First-principles data

crystal & symmetry & functional & average volume per atom [Å³/atom] \\
\hline
rhombohedral Ta$_{2}$GaC & R3m, #160 & PBEsol & 14 \\
orthorhombic Cs$_{2}$PdSb$_{2}$ & Cmcm, #63 & SG4 & 38 \\